DFT results

MGGAC predicts that Sc4Zr2Al2SiC in #139 (-3.6% uniaxial strain parallel to [100]) has a density of states within about 0.2 eV of the Fermi level of 0.432 states/eV per atom.
HSE06 gives Ba3Co in #65 a density of states within about 0.2 eV of the Fermi level of 0.556 states/eV per atom and a mean Fermi velocity of 3.971 10⁵ m/s.
r2SCAN predicts that La2NiLiGe4 in #38 has a density of states within about 0.2 eV of the Fermi level of 0.322 states/eV per atom.
optB86b-vdW predicts that A15 triniobium tin has a density of states within about 0.2 eV of the Fermi level of 1.520 states/eV per atom.